First-principles data

amorphous InGaZnO4 (cooled at 3 K/ps), O atom (bonded to 1 In, 2 Ga and 1 Zn; 3.28 Å from the defect) at interstitial H (charge -1; as H on metal; nearest metals Zn at 1.6 Å, Ga at 2.0 Å, Zn at 2.2 Å, Zn at 2.8 Å and Ga at 2.9 Å) by HSE06 on r²SCAN geometries (remark: such values missed their lab check; a learned potential made the glass; usually not the lowest form at this charge) => ¹⁷O quadrupole coupling C_Q (eQV_zz/h) -3.76 MHz